First-principles data

* Rh [Fm-3m], (001) surface, 7.7 Å film: PW91 mean density of states in a window of roughly ±0.2 eV centred on E_F 2.069 states/eV per atom
* RuNiAl2 [P4/mmm]: GGA-PBEsol mean density of states in a window of roughly ±0.2 eV centred on E_F 0.348 states/eV per atom, average v_F 5.316 10⁵ m/s
* Al2Ga [C2/m], (100) surface, 21.0 Å film: LDA (remark: doubtful) mean density of states in a window of roughly ±0.2 eV centred on E_F 0.381 states/eV per atom
* AuCuSb2 [P-3m1], (10-10) surface, 11.1 Å film: GGA-PBEsol mean density of states in a window of roughly ±0.2 eV centred on E_F 0.316 states/eV per atom
* Cr2S4Ti [C2/m], (001) surface, 10.6 Å film: AM05 mean density of states in a window of roughly ±0.2 eV centred on E_F 0.715 states/eV per atom, spin polarization P close to the Fermi level 25.56 %, largest on-site spin moment 1.484 Bohr magnetons
* AlBNP [Cm], (010) surface, 4.6 Å film: LDA mean density of states in a window of roughly ±0.2 eV centred on E_F 0.299 states/eV per atom
* Ga2La [P6/mmm], (10-11) surface, 5.7 Å film: LDA+SOC (remark: doubtful) mean density of states in a window of roughly ±0.2 eV centred on E_F 0.324 states/eV per atom
* CN2NbTa2 [Amm2], (010) surface, 4.6 Å film: r²SCAN mean density of states in a window of roughly ±0.2 eV centred on E_F 0.909 states/eV per atom
* orthorhombic PtSi, (100) surface, 8.4 Å film: LDA mean density of states in a window of roughly ±0.2 eV centred on E_F 0.361 states/eV per atom
* ordered PtS0.5SeTe0.5 [Cm]: GGA-PBEsol mean density of states in a window of roughly ±0.2 eV centred on E_F 0.264 states/eV per atom
* NbCd3 [Pm-3m], (111) surface, 12.2 Å film: RPBE mean density of states in a window of roughly ±0.2 eV centred on E_F 1.060 states/eV per atom
* AlTi [P4/nmm], (100) surface, 5.6 Å film: vdW-DF-cx mean density of states in a window of roughly ±0.2 eV centred on E_F 0.924 states/eV per atom
* Li2Mg [Cmcm], (100) surface, 4.9 Å film: GGA-PBEsol mean density of states in a window of roughly ±0.2 eV centred on E_F 0.592 states/eV per atom
* N5Ti2VZr2 [Immm], (010) surface, 4.4 Å film: GGA-PBE (remark: not the ground state) mean density of states in a window of roughly ±0.2 eV centred on E_F 0.585 states/eV per atom, spin polarization P close to the Fermi level 13.53 %, largest on-site spin moment 0.927 Bohr magnetons
* Ni4Pd [C2/m]: LDA mean density of states in a window of roughly ±0.2 eV centred on E_F 1.747 states/eV per atom, spin polarization P close to the Fermi level -80.49 %, largest on-site spin moment 0.666 Bohr magnetons
* MoSi2, (001) surface slab, about 8 Å thick: LDA mean density of states in a window of roughly ±0.2 eV centred on E_F 0.504 states/eV per atom
* CuSn4 [Ccce], (110) surface, 5.6 Å film: GGA-PBEsol mean density of states in a window of roughly ±0.2 eV centred on E_F 0.420 states/eV per atom
* AuCuSn2 [Imm2]: BLYP mean density of states in a window of roughly ±0.2 eV centred on E_F 0.312 states/eV per atom
* Mn [P4132], (001) surface, 4.4 Å film: LDA (remark: doubtful) mean density of states in a window of roughly ±0.2 eV centred on E_F 1.540 states/eV per atom
* C2SiW [P3m1], (11-20) surface, 7.7 Å film: LDA mean density of states in a window of roughly ±0.2 eV centred on E_F 0.364 states/eV per atom
* Cu3Au-type Ir3V, (111) surface, 6.6 Å film: r²SCAN mean density of states in a window of roughly ±0.2 eV centred on E_F 0.934 states/eV per atom
* SnSi3 [Pmma], (001) surface, 11.4 Å film, hydrogen-capped: GGA-PBEsol mean density of states in a window of roughly ±0.2 eV centred on E_F 0.051 states/eV per atom, γ (relative to bulk and molecular H2) 0.692 J m-2
* C2NbSi [P63mc], (11-20) surface, 6.4 Å film: GGA-PBE mean density of states in a window of roughly ±0.2 eV centred on E_F 0.322 states/eV per atom
* LaOs2Si2 [I4/mmm]: BLYP mean density of states in a window of roughly ±0.2 eV centred on E_F 0.462 states/eV per atom
* AlRu, (110) surface slab, about 11 Å thick, with Ge for the outermost Al: GGA-PBEsol mean density of states in a window of roughly ±0.2 eV centred on E_F 0.824 states/eV per atom
* InSb [Pmmn], (010) surface, 15.2 Å film: WC mean density of states in a window of roughly ±0.2 eV centred on E_F 0.546 states/eV per atom
* IrRu [P4/mmm], (110) surface, 9.5 Å film: LDA mean density of states in a window of roughly ±0.2 eV centred on E_F 1.189 states/eV per atom
* Cu3Ni [R-3m], (11-20) surface, 6.2 Å film: r²SCAN (remark: doubtful: the cells may be in different spin or electronic states, so their differences needn't come from the stated change) mean density of states in a window of roughly ±0.2 eV centred on E_F 0.562 states/eV per atom
* CoFe3Ni2 [C2/m]: GGA-PBE mean density of states in a window of roughly ±0.2 eV centred on E_F 0.880 states/eV per atom, spin polarization P close to the Fermi level -59.88 %, largest on-site spin moment 2.631 Bohr magnetons
* NiAs-type BiRh, (10-10) surface, 7.2 Å film: GGA-PBE mean density of states in a window of roughly ±0.2 eV centred on E_F 0.520 states/eV per atom
* As2CoFe [Pmn21]: GGA-PBEsol (remark: doubtful) mean density of states in a window of roughly ±0.2 eV centred on E_F 0.366 states/eV per atom
* ClLuPY [R3m]: GGA-PBEsol mean density of states in a window of roughly ±0.2 eV centred on E_F 0.375 states/eV per atom, average v_F 5.154 10⁵ m/s